[TASK] H_i near the o-Hf0.5Zr0.5O2(100)/a-SiO2 interface, 1.8 Å from interface 1 in a-SiO2, bonded to 1 O for q = +1 and to 1 Si for q = -1 (remark: one site in one model; shallow levels aren't counted): stable charge state with the Fermi level at the VBM of orthorhombic Hf0.5Zr0.5O2 = 1 e, equilibrium defect charge state for EF at the orthorhombic Hf0.5Zr0.5O2 CBM = -1 e